In for Ge in the film (site 11, with 4 Ti, 2 Ge and 1 Si as neighbours) at a contact of amorphous Ti0.50(Si,Ge)0.50 on Si0.5Ge0.5, wide sample 4
functional: HSE06 with spin–orbit coupling
energy of segregation from the bulk: -1.01 eV
change in electron Schottky barrier height: 0.0204 eV

O-covered W(110) prepared by dosing 1000 L of O2 at 250 K
functional: PET-MAD (a learned potential)
adsorption energy of the last O atoms added: -4.42 eV
⟨E_ads(O)⟩: -4.78 eV

reaction HF + F2(H3SiO)Si–OSiH3 → products
functional: B3LYP-D4 (Psi4)
activation energy barrier: 0.866 eV
ΔE: -0.045 eV

oxygen on a monolayer of Mg on Au on Mg(0001) at +0.8% strain
functional: PET-MAD (a learned potential)
adsorption energy of atomic oxygen at 1/4 monolayer coverage: -5.49 eV
adsorption energy of oxygen on increasing the coverage from 1/4 to 1/2 ML: -5.66 eV
O adsorption energy (θ = 1/2 → 1 ML): -5.59 eV
out-of-plane O vibration frequency at 1/4 monolayer: 283 cm⁻¹

Sb_Si at the a-Ni0.50Si0.50/Si contact (plane 3, site 3, 4 Si neighbours, sample 4)
functional: PET-MAD (a learned potential, unrelaxed)
energy of segregation from the bulk: -0.199 eV

Sb diffusion via the O-Pb-O path around site 53 in a-SiO2 model A (Pb on a Si⁴⁺ site, Si-O-Si bond angles of 132° and 145°)
functional: PET-MAD (a learned potential)
form. energy w.r.t. the atom in c-Si: -0.663 eV
energy change ΔE of the diffusion jump: 1.01 eV

GB in Ru with boundary plane (11-24)
functional: LDA (CP2K, on a learned potential's structure)
area-specific resistance (ASR): 0.714 fΩ m²

S-segregated Σ13(510) copper grain boundary (interstitial position 1)
functional: PET-MAD (a learned potential, grain ang: 16, relaxed ang: 12)
average segregation energy per defect: -0.561 eV
excess volume per unit grain boundary area: 0.662 Å

P_Si at the a-Ti0.33Si0.67/Si contact (plane 3, site 1, 4 Si neighbours, sample 4)
functional: PET-MAD (a learned potential, unrelaxed)
energy of segregation from the bulk: -0.267 eV

oxygen chemisorbed on a one-atom-thick iridium overlayer on the (0001) face of osmium
functional: r2SCAN (our DFT code)
adsorption energy of atomic oxygen at 1/4 monolayer coverage: -1.54 eV
adsorption energy of oxygen on increasing the coverage from 1/4 to 1/2 ML: -1.10 eV
O adsorption energy (θ = 1/2 → 1 ML): -0.22 eV
out-of-plane O vibration frequency at 1/4 monolayer: 514 cm⁻¹

Se_Si at the a-Ni0.50Si0.50/Si contact (plane 1, site 1, 4 Si neighbours, sample 3)
functional: a tunnelling model on HSE06 with spin–orbit coupling
log10(contact resistivity in ohm-cm²): -9.27

interstitial Sb in the amorphous film of an a-Ti0.62(Si,Ge)0.38/Si0.5Ge0.5 contact (site 3, 4 Ti, 1 Ge and 3 Si neighbors, sample 4)
functional: r2SCAN (VASP, relaxed)
energy of segregation from the bulk: -1.66 eV
change in electron Schottky barrier height: 0.0726 eV
dopant-induced volume change: 6.24 Å3

substitutional Ga on Ge site 3, coordinated by 2 Ti, 1 Ge and 2 Si, in atomic layer 1 of the Si0.5Ge0.5/amorphous Ti0.33(Si,Ge)0.67 interface (sample 3)
functional: a tunnelling model on r2SCAN (VASP, relaxed)
log10(contact resistivity in ohm-cm²): -9.16

O2 on Co(0001) with 1/4 ML O*
functional: PET-MAD (a learned potential)
energy barrier for O2 dissociation: 0.00 eV
dissociative chemisorption energy ΔE_diss of O2: -6.49 eV

Al_Si at the a-Ti0.50Si0.50/Si contact (plane 2, site 1, 4 Si neighbours, sample 14)
functional: a tunnelling model on HSE06 (our DFT code, unrelaxed)
log10(contact resistivity in ohm-cm²): -8.73

oxygen on Ir(111) at -4.8% strain
functional: the mean of r2SCAN and BEEF-vdW
adsorption energy of atomic oxygen at 1/4 monolayer coverage: -1.34 eV
adsorption energy of oxygen on increasing the coverage from 1/4 to 1/2 ML: -0.975 eV
work function change at 1/4 ML: 0.40 eV
out-of-plane O vibration frequency at 1/4 monolayer: 528 cm⁻¹
energy change ΔE for reversing the order of the top two layers beneath an oxygen adlayer: 0.00 eV per atom

O on Nb(110)
functional: r2SCAN (VASP, free layers: 2, layers: 4)
adsorption energy of atomic oxygen at 1/4 monolayer coverage: -5.03 eV
adsorption energy of oxygen on increasing the coverage from 1/4 to 1/2 ML: -4.75 eV
O adsorption energy (θ = 1/2 → 1 ML): -4.04 eV
work function change at 1/4 ML: -0.22 eV
out-of-plane O vibration frequency at 1/4 monolayer: 477 cm⁻¹

sample 9 of silicon contacted by amorphous Ti0.50Si0.50 with the Si atom at site 2 of plane 2 (adjacent to 2 Ti and 4 Si) replaced by In
functional: a tunnelling model on r2SCAN (VASP, relaxed, spin orbit: False)
log10(contact resistivity in ohm-cm²): -8.73

S replacing Si in atomic plane 1 of the interface between amorphous Ti0.50Si0.50 and Si (site 6, coordinated to 4 Ti and 3 Si, wide sample 4)
functional: a tunnelling model on r2SCAN (VASP, relaxed)
log10(contact resistivity in ohm-cm²): -9.19

P migrating along O-Si⁴⁺-O in a-SiO2 (model D, around site 1, Si-O-Si angles 112° and 124°)
functional: PET-MAD (a learned potential)
form. energy w.r.t. the atom in c-Si: 3.68 eV
migration barrier height ΔE_m: 0.738 eV

Ge hopping along C(for Si⁰)-C(for Si¹⁺)-NH(for O) at a Si(110)/SiO2 interface, model A (entry 46: Si-Si 2.36 Å, Si-O-Si 146°) at +1.4% strain
functional: PET-MAD (a learned potential)
energy change ΔE of the diffusion jump: 1.24 eV
migration barrier height ΔE_m: 1.67 eV

germanium jump along O–Si(IV)–S, with sulfur replacing oxygen, at the interface between Si(110) and SiO2 (site 12 of model D, Si–O–Si angles of 128° and 127°)
functional: r2SCAN (CP2K, relaxed, arrangements: 3)
form. energy w.r.t. the atom in c-Si: 3.64 eV
energy change ΔE of the diffusion jump: -0.188 eV

oxygen on a monolayer of Al on Ag(111)
functional: BEEF-vdW (VASP)
adsorption energy of atomic oxygen at 1/4 monolayer coverage: -3.99 eV
adsorption energy of oxygen on increasing the coverage from 1/4 to 1/2 ML: -4.86 eV
work function change at 1/4 ML: 0.13 eV
out-of-plane O vibration frequency at 1/4 monolayer: 376 cm⁻¹

As_Si at the a-Ti0.50Si0.50/Si contact (plane 4, site 1, 4 Si neighbours, sample 6)
functional: a tunnelling model on r2SCAN (VASP, unrelaxed)
log10(contact resistivity in ohm-cm²): -9.57

P_Si at the a-Co0.50Si0.50/Si contact (plane 5, site 1, 4 Si neighbours, sample 1)
functional: r2SCAN (our DFT code, unrelaxed)
energy of segregation from the bulk: -0.591 eV
change in electron Schottky barrier height: -0.890 eV

gallium replacing silicon at site 2 (surrounded by 2 Ge and 2 Si) in atomic layer 2 of sample 1 of an amorphous Ni0.50(Si,Ge)0.50 contact on Si0.5Ge0.5
functional: r2SCAN
dopant-induced volume change: -0.703 Å3
energy retained once the dopant has been removed: -0.0019 eV
unsigned residual change in volume following dopant removal: 0.53 Å3

Si0.5Ge0.5 contacted by amorphous Ti0.50(Si,Ge)0.50 (wide sample 7) with S in place of Ge at site 4 of plane 2 (neighboring atoms: 2 Ge, 2 Si)
functional: PET-MAD (a learned potential, unrelaxed)
energy of segregation from the bulk: -0.522 eV

O* on the Pt(111)-supported Mo monolayer with +7% applied strain
functional: BEEF-vdW (VASP)
adsorption energy of atomic oxygen at 1/4 monolayer coverage: -4.55 eV
adsorption energy of oxygen on increasing the coverage from 1/4 to 1/2 ML: -4.38 eV
O adsorption energy (θ = 1/2 → 1 ML): -3.69 eV
work function change at 1/4 ML: -0.16 eV
out-of-plane O vibration frequency at 1/4 monolayer: 458 cm⁻¹

O2 on Ta(110), with oxygen at 1/4 ML
functional: BEEF-vdW (VASP, free layers: 2, layers: 4)
energy barrier for O2 dissociation: 0.00 eV
dissociative chemisorption energy ΔE_diss of O2: -8.99 eV
work function of the surface before the arrival of O2: 4.72 eV

Sn replacing Si in the amorphous layer at the Ti0.62Si0.38/Si interface (site 9, 8-fold Ti coordination, sample 2)
functional: r2SCAN (VASP, relaxed)
energy of segregation from the bulk: 0.14 eV
change in electron Schottky barrier height: -0.000516 eV
dopant-induced volume change: 7.00 Å3

second variant of the Σ13(510) copper grain boundary with carbon replacing the host atom at the tight site
functional: r2SCAN
average segregation energy per defect: -0.958 eV
E_GB: 0.593 J m⁻²
excess volume per unit grain boundary area: 0.417 Å
area-specific resistance (ASR): 0.4048 fΩ m²

oxygen chemisorbed on a one-atom-thick aluminum overlayer on the (111) face of rhodium
functional: PET-MAD (a learned potential)
adsorption energy of atomic oxygen at 1/4 monolayer coverage: -5.11 eV
adsorption energy of oxygen on increasing the coverage from 1/4 to 1/2 ML: -5.57 eV
O adsorption energy (θ = 1/2 → 1 ML): -5.99 eV
out-of-plane O vibration frequency at 1/4 monolayer: 480 cm⁻¹